Simulation summary

compound	space group	functional	result	experimental value
Ca2BCN	Cm	DD-RSH-CAM	computed bandgap 2.27 eV	-
TKP	Pmmn	PBE	density ρ 2.51 g cm⁻³; crystal binding energy relative to isolated atoms 4.49 eV atom⁻¹	K3PO4 (orthorhombic, Pnma): density 2.564 g/cm³ (290 K, listed as specific gravity)